## Ge dangling bond backed by Ge_2O, with added SH, in the interface region of HfO₂ on a Ge(001) substrate, 0.3 Å into the Ge from interface 2, the lower (001) face of Ge against HfO2
HISS results
remark: one site in one model; the site was built around H, so may be tight; a lower structure may be missing; not checked against measurements
binding energy (positive if bound) relative to a free SH radical (charge +1 before and after): 1.28 eV

## perovskite BaTiO₃ with 1 In and 1 Ta both substituting for Ti per 8 formula units, lowest arrangement found, stress-free, space group Cm, pseudocubic axes a ≤ b ≤ c
DFT (LDA) results
remark: not checked against measurements; includes local shifts around the defects
mean polar displacement of Ti along a: 0.059 Å
mean polar displacement of Ti along b: 0.059 Å
mean polar displacement of Ti along c: 0.134 Å

## a-Ga-Zn-O (cation ratio Ga:Zn = 2:1), O atom (neighbours Ga at 1.98 Å (which has 4 O), Zn at 2.03 Å (4 O), Zn at 2.09 Å (4 O), Zn at 2.09 Å (4 O); 2.44 Å from the defect) at an O vacancy holding two H (charge +1; as H2; the missing O was bonded to 2 Ga and 2 Zn; nearest metals Ga at 2.2 Å, Ga at 2.3 Å, Zn at 2.3 Å, Zn at 2.4 Å and Zn at 3.4 Å)
HSE06 on r²SCAN geometries results
remark: not checked against measurements; a learned potential made the glass; this form is never the stable one in HSE06
isotropic ¹⁷O hyperfine coupling: -59.3 MHz
principal ¹⁷O hyperfine value (smallest in size): -50.2 MHz
principal ¹⁷O hyperfine value (middle in size): -50.4 MHz
principal ¹⁷O hyperfine value (largest in size): -77.2 MHz

## InGaZnO4 (space group P2/m), Al on Zn's site next to Li on Zn's site, with its cations ordered, net spin 1 μB at charge +1 and 0 μB at charge 0
HISS results
remark: such values missed their lab check
effective phonon energy (charge +1, along the +1/0 configuration coordinate): 26 meV
relaxation energy (charge 0, from the geometry of charge +1): 1.62 eV
Huang Rhys factor (charge 0, from the geometry of charge +1): 47
effective phonon energy (charge 0, along the +1/0 configuration coordinate): 32 meV
emission width at 0 K (electron capture at charge +1): 0.49 eV

## atomic H adsorbed on Ru(10-15) precovered with 1.2 cymene per nm², 1.69 nm² cell, cymene: p-cymene
RPBE//rev-vdW-DF2 results
remark: the same calculation in rev-vdW-DF2 missed its lab check on clean surfaces
formation energy (against H2(g)): -0.74 eV

## monoclinic HfO₂ (space group No. 14), S_O–Ti_Hf pair, charge +1, spin 1/2, on the O site with 3 Hf at a mean 2.08 Å, about C1 symmetry, nucleus: O with 3 Hf at 2.12 to 2.24 Å and 1 Ti at 2.45 Å, 2.72 Å from the atom with the most spin
DFT-HSE06 results
remark: this charge is never the stable one
isotropic ¹⁷O hyperfine coupling a: -6.60 MHz
axial ¹⁷O hyperfine coupling b (A∥ = a + 2b): -4.30 MHz
quadrupole coupling eQVzz/h of ¹⁷O: 0.46 MHz
field-gradient asymmetry η: 0.84
net spin on the atom (in its Voronoi cell): 0.026 electrons
net s spin on the atom (in its PAW sphere): 0.001 electrons

## a-Ga-Zn-O (cation ratio Ga:Zn = 5:1), O atom (bonded to 2 Ga and 1 Zn at 1.82 to 2.03 Å), defect-free, quenched sample 8
HSE06 on r²SCAN geometries results
remark: such values missed their lab check; a learned potential made the glass
quadrupole coupling C_Q of ¹⁷O: 5.98 MHz

## reaction Ru(chd)(CO)3* → Ru(CO)3* + chd* on Al-terminated RuAl(100) precovered with 1.9 CH3CH(CH2)CH3 per nm², 1.61 nm² cell, chd: 1,3-cyclohexadiene
harmonic transition-state theory on optB88-vdW//rev-vdW-DF2 results
remark: the same calculation in rev-vdW-DF2 missed its lab check on clean surfaces' barriers; a lower path may have been missed; any barrier to entering the layer is left out; DFT didn't follow the whole path; may be too fast, as any rise to the separated fragments isn't counted
log10 of the reaction probability per collision from the gas (300 °C, if the layer doesn't block it): 0.0